## Se (P212121), neutral selenium vacancy (site 1 of 4), 32-atom cell
r²SCAN+D3(BJ) results
average nearest-neighbor outward relaxation at the defect site: -0.890 angstrom
displacement d_max of the most displaced host atom: 1.732 angstrom

## SbVO4 (I41md), neutral vacant antimony site, 24-atom cell
DFT (r2SCAN) results
average nearest-neighbor outward relaxation at the defect site: 0.170 angstrom
displacement d_max of the most displaced host atom: 0.386 angstrom

## AgIn6Au5Sn3 (P1), neutral gold-on-indium antisite defect (site 5 of 6), 30-atom cell
DFT (r2SCAN) results
remark: doubtful: the result may have an error that comes from the set-up or the analysis
average nearest-neighbor outward relaxation at the defect site: -0.042 angstrom

## Ba4Ga3Ge (Pmm2), neutral vacant barium site (next to 8 Ba, 5 Ga and 2 Ge), 32-atom cell
DFT (r2SCAN) results
average nearest-neighbor outward relaxation at the defect site: 0.007 angstrom
displacement d_max of the most displaced host atom: 0.384 angstrom

## MgRh2Si (Cmcm), neutral vacant rhodium site, 24-atom cell
DFT (r2SCAN) results
average nearest-neighbor outward relaxation at the defect site: -0.023 angstrom
displacement d_max of the most displaced host atom: 0.073 angstrom

## NbW2MoS8 (Pmm2), neutral vacant tungsten site (site 1 of 2), 24-atom cell
r²SCAN+D3(BJ) results
average nearest-neighbor outward relaxation at the defect site: 0.041 angstrom
displacement d_max of the most displaced host atom: 0.114 angstrom

## SnPtS2Te2 (Pm), neutral tin-on-sulfur antisite defect (next to 1 Pt and 2 Sn), 24-atom cell
r²SCAN+D3(BJ) results
average nearest-neighbor outward relaxation at the defect site: 0.016 angstrom
displacement d_max of the most displaced host atom: 0.206 angstrom

## Mo2S3Se (R3m), neutral Mo vacancy (site 2 of 4), 36-atom cell
r²SCAN+D3(BJ) results
average nearest-neighbor outward relaxation at the defect site: -0.003 angstrom
displacement d_max of the most displaced host atom: 0.131 angstrom

## Mg14GaSn (P4/mmm), neutral gallium-on-magnesium antisite defect (site 4 of 5), 32-atom cell
DFT (r2SCAN) results
average nearest-neighbor outward relaxation at the defect site: -0.046 angstrom
displacement d_max of the most displaced host atom: 0.074 angstrom

## Zr2Ir2CoNiAl2 (P-4m2), neutral vacant zirconium site, 32-atom cell
DFT (r2SCAN) results
remark: doubtful
average nearest-neighbor outward relaxation at the defect site: -0.376 angstrom
displacement d_max of the most displaced host atom: 1.333 angstrom

## Ga4Al2AsSb5 (P1), neutral gallium-on-aluminum antisite defect (next to 4 Sb), 36-atom cell
DFT (r2SCAN) results
average nearest-neighbor outward relaxation at the defect site: -0.012 angstrom
displacement d_max of the most displaced host atom: 0.014 angstrom

## KNa2AcI6 (R3), neutral actinium-on-sodium antisite defect (site 1 of 2), 30-atom cell
DFT (r2SCAN) results
average nearest-neighbor outward relaxation at the defect site: 0.116 angstrom
displacement d_max of the most displaced host atom: 0.581 angstrom

## Ga7AlN5P3 (Pm), neutral vacant gallium site (site 1 of 7), 32-atom cell
DFT (r2SCAN) results
average nearest-neighbor outward relaxation at the defect site: 0.224 angstrom
displacement d_max of the most displaced host atom: 0.517 angstrom

## Ca2RhIr3Sn4 (P-4m2), neutral Ir vacancy (4-fold site), 30-atom cell
DFT (r2SCAN) results
average nearest-neighbor outward relaxation at the defect site: -0.197 angstrom
displacement d_max of the most displaced host atom: 0.203 angstrom

## Sn5SiGe6 (P1), neutral germanium-on-tin antisite defect (next to 1 Ge, 2 Si and 1 Sn), 24-atom cell
DFT-PBEsol results
average nearest-neighbor outward relaxation at the defect site: -0.119 angstrom
displacement d_max of the most displaced host atom: 0.124 angstrom

## AgGaTe2 (R3m), neutral tellurium-on-gallium antisite defect, 28-atom cell
DFT (r2SCAN) results
average nearest-neighbor outward relaxation at the defect site: 0.315 angstrom
displacement d_max of the most displaced host atom: 0.621 angstrom

## Ca3Pt2Ni7 (R-3m), neutral vacant nickel site (7-fold site), 36-atom cell
DFT-PBEsol results
average nearest-neighbor outward relaxation at the defect site: 0.039 angstrom
displacement d_max of the most displaced host atom: 0.171 angstrom

## Ca2Pt3InAl4 (P-4m2), neutral vacant platinum site (5-fold site), 30-atom cell
DFT (r2SCAN) results
average nearest-neighbor outward relaxation at the defect site: 0.001 angstrom
displacement d_max of the most displaced host atom: 0.066 angstrom

## Ti2Al (I4/mmm), neutral vacant aluminum site, 27-atom cell
DFT (r2SCAN) results
average nearest-neighbor outward relaxation at the defect site: -0.174 angstrom
displacement d_max of the most displaced host atom: 0.188 angstrom

## CuSnAsS4 (Imma), neutral arsenic-on-tin antisite defect, 28-atom cell
DFT (r2SCAN) results
average nearest-neighbor outward relaxation at the defect site: -0.003 angstrom
displacement d_max of the most displaced host atom: 0.071 angstrom

## Mg3ZnO4 (Imm2), neutral magnesium-on-zinc antisite defect, 32-atom cell
hybrid DFT (HSE06) results
average nearest-neighbor outward relaxation at the defect site: -0.022 angstrom
displacement d_max of the most displaced host atom: 0.042 angstrom

## Y2SiSe (P4/mmm), neutral vacant yttrium site (next to 4 Se and 2 Si), 32-atom cell
DFT (r2SCAN) results
average nearest-neighbor outward relaxation at the defect site: 0.043 angstrom
displacement d_max of the most displaced host atom: 0.095 angstrom

## ZrGaAl (Pnma), neutral Zr-on-Ga antisite, 24-atom cell
DFT (r2SCAN) results
average nearest-neighbor outward relaxation at the defect site: 0.072 angstrom
displacement d_max of the most displaced host atom: 0.174 angstrom

## TiSi7C8 (Cm), neutral vacant carbon site (site 1 of 8), 32-atom cell
DFT (r2SCAN) results
average nearest-neighbor outward relaxation at the defect site: 0.061 angstrom
displacement d_max of the most displaced host atom: 0.120 angstrom

## ZrCu9Zn2 (C2/m), neutral Zn-on-Cu antisite (site 3 of 3), 36-atom cell
DFT (r2SCAN) results
average nearest-neighbor outward relaxation at the defect site: 0.005 angstrom
displacement d_max of the most displaced host atom: 0.199 angstrom

## Pt3TeS2Se3 (P3m1), neutral Pt-on-Se antisite (site 2 of 3), 36-atom cell
r²SCAN+D3(BJ) results
remark: doubtful: the result may have an error that comes from the set-up or the analysis
average nearest-neighbor outward relaxation at the defect site: -0.057 angstrom

## Hf3V2Se9Te (P3m1), neutral tellurium-on-vanadium antisite defect (next to 3 Se and 3 Te), 45-atom cell
rVV10 results
average nearest-neighbor outward relaxation at the defect site: 0.242 angstrom
displacement d_max of the most displaced host atom: 0.312 angstrom

## TiMoSiC3 (P3m1), neutral Ti vacancy (site 2 of 2), 48-atom cell
DFT (r2SCAN) results
average nearest-neighbor outward relaxation at the defect site: 0.083 angstrom
displacement d_max of the most displaced host atom: 0.218 angstrom

## Ti3WAl2 (P4/mmm), neutral titanium-on-tungsten antisite defect, 24-atom cell
DFT (r2SCAN) results
average nearest-neighbor outward relaxation at the defect site: 0.021 angstrom
displacement d_max of the most displaced host atom: 0.046 angstrom

## ZrFeCo2 (C2/m), neutral Zr vacancy (20-fold site), 36-atom cell
DFT (r2SCAN) results
average nearest-neighbor outward relaxation at the defect site: -0.027 angstrom
displacement d_max of the most displaced host atom: 0.290 angstrom

## Ti3Ta2NbRu6 (I4/mmm), neutral vacant tantalum site, 24-atom cell
DFT (r2SCAN) results
average nearest-neighbor outward relaxation at the defect site: 0.006 angstrom
displacement d_max of the most displaced host atom: 0.115 angstrom

## AgCu2BiF8 (I-4), neutral silver-on-copper antisite defect (site 2 of 2), 24-atom cell
DFT (r2SCAN) results
average nearest-neighbor outward relaxation at the defect site: 0.195 angstrom
displacement d_max of the most displaced host atom: 0.358 angstrom